Calculated properties

| Compound | Functional | Result |
|---|---|---|
| PH on the (211) surface of rhodium | rev-vdW-DF2 | shortest bond from adsorbate P to surface Rh 2.31 Å; P-H bond length within the adsorbate 1.43 Å |
| PH2 on the Al/Rh-terminated (110) surface of RhAl | rev-vdW-DF2 | shortest bond from adsorbate P to surface Rh 2.33 Å; shortest bond from adsorbate P to surface Al 2.91 Å; P-H bond length within the adsorbate 1.43 Å |